DFT results

At the r2SCAN+rVV10 level, PSeSi in P2_1 shows a bulk modulus of 27 GPa. At the DFT-LDA level, a (001) slab of titanium gallium aluminum germanide TiGaAlGe in P4/nmm shows a surface formation energy of 1.19 J m⁻². According to DFT (r2SCAN), the hydrogen interstitial in Zr-Ti-Zn compound ZrTiZn4 in F-43m has a binding energy Eb of one inserted H atom of -0.11 eV, a lattice volume expansion due to a single hydrogen interstitial of 3.0 Å^3, a Δμ_tot of the cell upon incorporation of a single H atom of -0.83 Bohr magnetons and a decrease in total magnetic moment on adding one H atom of 0.83 Bohr magnetons. According to DFT (r2SCAN), cubic spinel GeO4Zn2(111) has a surface formation energy of 1.34 J m⁻². At the r2SCAN+U level, the nickel cobalt oxide Ni10Co5O16 in R-3m shows an enthalpy of formation of -1.21 eV per atom. At the optB86b-vdW level, Tl2SrTe2 in P-3m1 shows a crystallographic density Dx of 6.62 g/cm³ and an energy relative to competing phases of 49 meV atom⁻¹. At the DFT (r2SCAN) level, CsSbSe2 in P2_1/c shows a bulk modulus of 12 GPa. According to DFT (r2SCAN), Li2VF6 in C2/m has an enthalpy of formation of -3.18 eV per atom. At the derived from HSE06, and from the study of a defect (r2SCAN, against HSE06's band edges) level, a beryllium-on-aluminum substitution in yttrium aluminum nitride YAl3N4 in Pmc2_1 shows an impurity acceptor level depth, measured from the closest band edge of 1.40 eV. At the DFT (r2SCAN) level, hollandite O2Ti shows a crystallographic density Dx of 3.45 g/cm³, an energy relative to competing phases of 65 meV atom⁻¹ and a cohesive energy Ec of 6.72 eV per atom. Experiment gives it a density of 3.46 g/cm³ (hollandite TiO2(H)). Experiment gives O2Ti (tetragonal) a cohesive energy of 1905 kJ/mol (atomization energy at 0 K). According to DFT (r2SCAN), the barium tantalum oxide Ba5Ta4O14 in Cmmm (remark: the magnetic order is undecided) has a site magnetic moment (max.) of 0.07 Bohr magnetons, a magnetic polarization J of 0.02 T, an absolute spin polarisation at the Fermi level of 6 % and a FM stabilisation energy against the most favourable competing order of 3 meV per magnetic atom. According to DFT (r2SCAN), the lithium yttrium telluride LiYTe2 in R-3m has an average volume per atom of 29.0 Å³/atom.